DFT results

LaBaS2F (space group P4/nmm); PET-MAD-S 1.6 (machine-learned potential); compression modulus 51 GPa
Ga3AlP3As (space group Pmm2), (100) surface, 9.7 Å film; WC (remark: doubtful: it includes the strain energy of another functional's geometry); surface energy per unit area 0.90 J m-2
ReTl2Cl2Br4(110) surface (space group C2/m), film thickness 11.5 Å; SCAN+rVV10 (remark: not the ground state); ionisation energy 6.14 eV
Na2Te2AsPO10 (space group P1); MACE-MPA-0 (machine-learned potential); compression modulus 32 GPa
intermetallic Co3Ga2Al2(0001) surface (space group R-3m), film thickness 12.8 Å; DFT (PBEsol); ⟨dNN⟩ 2.411 angstrom; film thickness t from the outermost nuclear positions 11.24 angstrom; minimum distance between any two atoms 2.390 angstrom
La2AsSe (space group I41/amd); PET-OMAD-S (machine-learned potential); atomic volume 28.2 A^3/atom
intermetallic Y2RhAl8 (space group P4/mmm), zinc incorporated on the aluminum sublattice (Zn(Al)) (site 3 of 3), x_Zn = 12.5%; DFT (LDA); N(E) within ~0.4 eV of EF 0.289 states/eV per atom
beta-cristobalite SiO2 (space group I-42d), neutral oxygen vacancy (V(O)), O-rich case, periodic cell with 24 atoms; DFT (LDA); formation energy E_f 5.54 eV
VTaSi2As2 (space group P4mm); DFT (r2SCAN); N(E) within ~0.4 eV of EF 0.251 states/eV per atom
strontium phosphide Sr2P (space group R-3m), (11-20) surface plane, film thickness 6.7 Å; vdW-DF; work function 1.76 eV
InAl3Zn4N4O4 (space group P1); N12-SX; computed bandgap 3.13 eV
intermetallic LaYNiCu (space group F-43m); OFR2 (remark: doubtful: it includes the strain energy of another functional's geometry); formation energy -0.20 eV per atom
Sc4Pd5Ag (space group P4/mmm), (110) surface, 9.3 Å film; DFT (r2SCAN); ⟨dNN⟩ 2.700 angstrom; film thickness t from the outermost nuclear positions 7.488 angstrom; minimum distance between any two atoms 2.627 angstrom
In2AlPSb2 (space group I-4m2); DFT (r2SCAN); directionally averaged hole effective mass (harmonic mean) 0.124 m₀
alpha-CaF2, cadmium incorporated on the calcium sublattice (Cd(Ca)), sublattice concentration 1/16; DFT (LDA) (remark: doubtful: it includes the strain energy of another functional's geometry); energy of substitution 5.66 eV
gallium aluminum nitride Ga5Al3N8 (space group R3m), oxygen incorporated on the nitrogen sublattice (O(N)) (site 3 of 8), x_O = 12.5%; hybrid DFT (HSE06); computed maximum gap around the Fermi energy 1.157 eV; computed HOMO-LUMO gap 0.000 eV